Computed values

Formula  Symmetry  System  Method  Result
ordered Sr0.5Ca0.5SnO3  Pmn21, orthorhombic  (1 0 0) slab, terminated by SrCaO2 over 2 O, from the bulk band edges  HSE06  ionization potential 5.47 eV
sarcopside-type Ni3(PO4)2  P21/c  (100) surface, ending in O over NiPO2, from the bulk band edges  r2SCAN+U  ionization potential 8.25 eV
Sr8Bi4OF2  I4/mmm  (103) surface, ending in SrO over Sr, from the bulk band edges  HSE06  electron affinity 0.90 eV
LuV0.5Fe0.5O3  Pnma  random alloy  r2SCAN+U  volume 10.9 Å³ per atom